Simulation summary

Calculations on the gas-phase reaction Cu(acnac) → Cu + acnac (acnac: 4-methylamino-3-penten-2-onato) with CCSD(T)//PBE0-D3(BJ) (remark: not checked against measurements; the program warned about an electronic state) yield a reaction enthalpy for bond cleavage at 298 K of 364.7 kJ mol⁻¹.